| Formula | Space group | System | Theory | Remark | Result |
|---|---|---|---|---|---|
| F2 La1 O1 Tl1 | P4/nmm, #129 | - | vdW-DF-cx | - | ΔHf -3.04 eV/atom |
| Y2Te3 | C2/m | - | DD-r2SCANH with spin-orbit coupling | - | calculated bandgap 1.18 eV |
| (10-12)-oriented Ga1 La1 Zn1 surface | P63mc, #186 | - | PET-MAD, on structures that it relaxed and DFT didn't | on the Zn side of (10−12), with the saddle 0.08 eV below the gas | energy barrier for dissociating gaseous N2 on the surface from a machine learning force field (MLFF), with structures optimised by the same model 0.00 eV |
| Bi1 Cr2 Li1 O8 | R3, #146 | - | r2SCAN+rVV10 | - | density 4.10 g/cm^3; E_hull (compound itself excluded from the hull) 29 meV atom⁻¹; cohesive energy (E_coh) 4.67 eV/atom |
| (001)-oriented B2 Co2 Sm1 surface | I4/mmm, #139 | - | RPBE | - | dissociative adsorption barrier of gas-phase N2 (RPBE) 0.99 eV; DFT-RPBE adsorption energy Ead of molecularly adsorbed N2 -0.45 eV; dissociative chemisorption energy of N2 with fragments on neighbouring sites at the RPBE level -1.46 eV |
| Al1 Cs1 Mo2 O8 | P-3m1, #164 | - | DD-r2SCANH with spin-orbit coupling | - | calculated bandgap 7.41 eV |
| (11-20)-oriented Ge1 K1 Pt1 Rb1 surface | P3m1, #156 | - | r2SCAN+rVV10 | - | γ_surf 0.42 J/m^2 |
| (10-11)-oriented Ba1 O4 U1 surface | R-3m, #166 | - | r2SCAN+rVV10 | - | γ_surf 0.92 J/m^2 |
| Ag1 Al5 S8 | F-43m, #216 | - | HSE06 | - | calculated bandgap 2.41 eV |
| P5 Tc1 W4 | Cm, #8 | - | PBEsol | - | density 11.61 g/cm^3; Fermi-level density of states 0.36 per eV per atom |
| Cu Σ5(310) with Nb | - | - | PBE | - | energy change on solute segregation -1.40 eV per solute; GB embrittlement potency -0.862 eV per solute; E_seg (weakest-bound solute) -1.40 eV; grain boundary expansion 0.984 Å |
| CuGa | P6/mmm | (0001) surface | RPBE | relaxed again to a volume 8% larger than its try's | DFT-RPBE adsorption energy E_ads of H 0.13 eV |